Simulation summary

HK3Te in Pm-3m, S-for-Te substitution, substitution level 1/8 by PET-OMat-S (machine-learned potential) => substitutional energy 0.44 eV
Pt7Sn in Fm-3m by hybrid DFT (HSE06) => density of states within about 0.4 eV of the Fermi energy 0.753 states/eV per atom
rhombohedral DyFO by DFT (PBEsol) => magnetization M 1.67 μB per atom
TaNbWMo intermetallic, (110)-oriented film, thickness of about 9 Å, with substitution of the outermost Mo by Cu by DFT (r2SCAN) => calculated energy band gap 0.00 eV
SrCaLa2In4 intermetallic in R-3m by HISS => density of states within about 0.4 eV of the Fermi energy 0.515 states/eV per atom
O6Ra2TeZn in Fm-3m, neutral Ra vacancy, 30-atom host supercell by DFT (r2SCAN) => cell spin magnetic moment 1.998 μ_B, largest single-site spin moment (m_max) 0.183 μ_B
Hf3Se4Te2 in C2/m, sheet, 1 layer by rVV10 => ionization potential (IP) 5.04 eV
Ti3Sn intermetallic in Pm-3m, Zn-for-Sn substitution, substitution level 1/8 by HISS => density of states within about 0.4 eV of the Fermi energy 0.799 states/eV per atom
TiV5Mn4 intermetallic in P4/mmm by PET-OMat-S (machine-learned potential) => volume per atom 12.5 A^3/atom
potassium rhodium phosphide KRh2P2 in I4/mmm, (100)-oriented surface, 7.8 Å thick by DFT (r2SCAN) => density of states within about 0.2 eV of the Fermi energy 0.662 states/eV per atom
ferroelectric LiNbO3 in R3c by TM => calculated largest gap near EF 3.713 eV, calculated occupied-unoccupied gap 3.713 eV [measured: band gap = 4.0 eV (trigonal)]
Au2Cu3 intermetallic in Immm, (110)-oriented surface, 8.6 Å thick by DFT (r2SCAN) => density of states within about 0.2 eV of the Fermi energy 0.318 states/eV per atom
Nb6InS8 in P3, neutral S vacancy (site 2 of 4), 30-atom cell by r2SCAN+SOC => density of states within about 0.4 eV of the Fermi energy 0.337 states/eV per atom
scandium telluride Sc6Te5 in C2/m by r2SCAN+SOC => volume per atom 25.9 A^3/atom
cesium palladium gold oxide Cs2PdAuO4 in Amm2, (010)-oriented surface, 13.0 Å thick by r2SCAN+D3(BJ) => surface energy γ 0.27 J/m²
WRh4Pt4 intermetallic in I4/mmm by DFT (PBEsol) => elastic stiffness coefficient c33 442.4 GPa, elastic stiffness coefficient c44 182.3 GPa, Poisson's ratio from the Hill-averaged bulk and shear moduli 0.289, longitudinal wave speed cL in a polycrystal 5.317 km/s, speed of sound (shear waves, polycrystal) 2.896 km/s, Debye characteristic temperature from elastic data 396.0 K
AgCu2Al2 in P4/mbm, neutral Al-on-Ag antisite, 40-atom cell, from the pure elements by MACE-MPA-0 (machine-learned potential) => formation energy E_f 0.11 eV
calcite (CCaO3), P-for-O substitution, substitution level 1/24 by hybrid DFT (HSE06) => calculated largest gap near EF 2.550 eV, calculated occupied-unoccupied gap 2.260 eV, cell spin magnetic moment 1 μ_B, largest single-site spin moment (m_max) 0.235 μ_B
CaPtGa2 intermetallic in Cmcm, (010)-oriented surface, 10.1 Å thick by WC => calculated energy band gap 0.00 eV
Al2As2In3P3 in Imm2, neutral Al vacancy (next to 2 As and 2 P), 30-atom supercell, referenced to the pure elements by WC (remark: doubtful: it includes the strain energy of another functional's geometry) => formation energy E_f 4.36 eV
BGaPSb in P3m1, Sn-for-P substitution, substitution level 1/9 by DFT (r2SCAN) => unit cell dimension a 3.774 Å, lattice constant c 6.347 Å, mean distance between the dopant and the closest atom 2.226 Å, change in average atomic volume 1.863 %
chalcopyrite GeP2Zn in I-42d, As-for-Zn substitution, substitution level 1/8 by hybrid DFT (HSE06) => calculated occupied-unoccupied gap 0.000 eV
FeNi6 intermetallic in I4/mmm by DFT (PBEsol) => volume per atom 10.5 A^3/atom
HfNi2ZnAl4 in I4/mmm, neutral Hf-on-Zn antisite, 32-atom cell, from the pure elements by SevenNet-0 (machine-learned potential) => formation energy E_f 0.23 eV